First-principles data

| Crystal | System | Functional | Remark | Bond length W-O [Å] | Shortest bond length W-Cl [Å] | Longest bond length W-Cl [Å] | Bond length W-O (to the surface) [Å] | Height above the adsorbate-free surface's top heavy atom [Å] |
|---|---|---|---|---|---|---|---|---|
| amorphous Al2O3 with 7.2 OH groups/nm² | W atom (bonded to O and 4 Cl, and to O of the surface) of intact adsorbed WOCl4, surface coverage 0.90 nm⁻² | r2SCAN+rVV10 | one small patch, and a learned potential made the glass; the surface is metastable, as it has a lower form; a bond of the surface opens | 1.68 | 2.30 | 2.35 | 2.22 | 1.3 |